Q: What does r²SCAN+rVV10 give for the (11-22) surface of TaAl5 (P6322)?
A: The work function φ is 4.22 eV.